Computed values

compound & symmetry & case & theory & remark & result \\
\hline
Ru(0001)-(2×2) with 0.25 ML of O in hcp sites & - & intact adsorbed SiMeCl3, 0.99 nm⁻² coverage & r2SCAN on r2SCAN+rVV10 geometries & at best metastable, as a reacted form is lower & work function of the adsorbate-covered surface 4.64 eV \\
an N vacancy near the interface of Al2SiO5 on GaN(0001) & - & 0.8 Å into the GaN from interface 2, the N face, (000-1), of GaN against Al2SiO5, at a site bonded to 3 Ga + 1 Si, Fermi level at the VBM of GaN, against N2 molecules & HSE06 & one site in one model; not checked against measurements & E^f (q = -1) 6.59 eV; E^f (q = -2) 10.81 eV \\
an O vacancy with added H near the interface of monoclinic HfO2(001) on amorphous SiO2 & - & 6.2 Å into the amorphous SiO2 from interface 1 & HSE06 & one site in one model & total spin magnetization in charge state 0 1 Bohr magnetons; closest-neighbor bond length of the H atom, to Si, charge state 0 1.449 Å; partial charge of the hydrogen atom from intrinsic atomic orbitals, charge state 0 -0.18 e; Hirshfeld spin on the main spin-bearing atom, Si, q = 0 0.61 Bohr magnetons \\
Si(100)-(2×1), with one H on each dimer atom & - & band of the C-H stretch of CH bonded to two C (2 modes per cell) at the reacting site after the step Si-H* + Ir(acac)3 → Si-Ir(acac)2* + Hacac, 1.2 nm² cell & rev-vdW-DF2 & the product may have lower forms & harmonic vibrational frequency (intensity-weighted average) 3095 cm-1 \\
Ga2O3 in the amorphous state & - & O atom (bonded to 3 Ga; 2.90 Å from the defect) at an O vacancy holding one H (charge -1; as H on metal; the missing O was bonded to 3 Ga; nearest metals Ga at 2.0 Å, Ga at 2.0 Å, Ga at 2.6 Å, Ga at 2.7 Å and Ga at 3.0 Å) & LAK on r2SCAN geometries & such values missed their lab check; a learned potential made the glass; metals trap two of the electrons & ¹⁷O quadrupolar coupling constant C_Q 3.88 MHz \\
gas-phase oxidative insertion of Rh(Me-amd)(CO)2 into H2S to form RhH(Me-amd)(SH)(CO)2 & - & Me-amd: N,N'-dimethylacetamidinate & transition-state theory with Eckart tunneling on PBE0-D3(BJ)//ωB97X-D3(BJ) & the same calculation in ωB97M-V missed its lab check on rates; may be far slower at low pressure & log10(k∞/cm³ molecule⁻¹ s⁻¹) at 100 °C -22.5; log10(k∞/cm³ molecule⁻¹ s⁻¹) at 200 °C -20.6; log10(k∞/cm³ molecule⁻¹ s⁻¹) at 300 °C -19.4; log10(k∞/cm³ molecule⁻¹ s⁻¹) at 400 °C -18.4 \\
gallium monophosphide & - & (Vac_Ga + H_i) complex, charge -2, C3v symmetry, atom: the defect's H, with 1 P as neighbours & r2SCAN & - & on-site force constant along the stiffest axis (all other atoms fixed) 19.6 eV/Å²; on-site force constant along the intermediate principal axis (all other atoms fixed) 1.25 eV/Å²; on-site force constant along the softest direction (all other atoms fixed) 1.24 eV/Å²; ΔZPE (H − D, harmonic approximation) 62 meV \\
gaseous SnHI2 & - & name: hydridodiiodotin & binary-encounter-Bethe (BEB) theory on G0W0 levels//ωB97X-D3(BJ) & this method missed its lab check & maximum total electron-impact ionization cross section 16.2 Å² \\
diffusion of subsurface F toward the Si-terminated TaSi2(10-12) surface & - & least tightly bound of 5 adsorbed F per cell (4.9 per nm²), returning to its most stable surface site from its most stable site up to 2.15 Å below, with the others kept on the surface & BEEF-vdW + harmonic transition-state theory on rescaled rev-vdW-DF2 geometries and vibrations & not checked against measurements; a host atom moved far off its site & lg(k/s⁻¹) at 200 °C 9.5; lg(k/s⁻¹) at 300 °C 10.1; lg(k/s⁻¹) at 400 °C 10.5 \\
α-cristobalite SiO2(101) surface with a single-silanol density of 4.9 nm⁻² & - & reaction O-WCl4* + H2O + H2O → O-WCl3(OH)* + HCl + H2O (co-reactant's ligand exchange; following O-H* + WCl5 → O-WCl4* + HCl; the grafted W is bonded to one O and one OH of the surface), 1.63 nm² supercell & rev-vdW-DF2//r2SCAN+rVV10 & r2SCAN+rVV10 missed its lab check on barriers; a higher saddle may lie on the way; a lower path may exist; the saddle may be that of another motion & Ea from the adsorbed state 1.33 eV; ETS relative to separated reactants -0.63 eV; ΔE‡_rev (referenced to an intermediate) 0.92 eV; overall activation energy, largest rise from any state to a later one, with desorption included 2.08 eV \\
IrSi & Pnma & free-standing 0.81 nm diameter [100] nanowire, 20 atoms per repeat, as Ir10Si10, 300 K, current along the wire, by projection on atomic spheres & r2SCAN & partly reconstructed from the ideal cut; gapped, so only thermal carriers conduct and the value is very unsure & relative contribution of under-coordinated atoms to the ballistic conductance 88.0 % \\
indium gallium zinc oxide & P2/m & (Al_Ga + F_i) complex, no cation disorder, net spin moment per supercell 3 μB in charge state +2 and 2 μB in charge state +1 & HSE06 & the same atoms are lower as another defect; from an extrapolated curve; such values missed their lab check & Franck–Condon energy EFC in final charge state +2, from the ground-state geometry of initial charge state +1 0.85 eV; Huang–Rhys factor S for relaxation in charge state +2 from the geometry of charge state +1 30 \\